First-principles data

formula; symmetry; system; method; out-of-plane strain normal to (0001) [%]
CI2Sc2; P-3m1; (0001) in-plane biaxial strain of -1.5%; HSE06+D3; 0.430